We ran LAK on KLiO8I2 (R-3m) (P = 5 GPa) and found that its theoretical band gap is 2.59 eV.
When Mn4O3S3 (R32) (+3% biaxial strain in the (0001) plane, other dimensions held) is calculated with HSEsol (remark: doubtful: the step to a band edge, which was taken from another method's bands, may not hold here), the theoretical band gap is 0.74 eV.